Formula & Symmetry & Case & Theory & Calculated lowest direct band-gap energy E$_{dir}$ [eV] \\
\hline
C2Si & P3m1 & -3.6% biaxial strain in the (0001) plane & HSE06@PBE & 3.874 \\
MgCdSSe & R3m & on the lattice of MgPbSSe & HSE06@PBE & 1.487 \\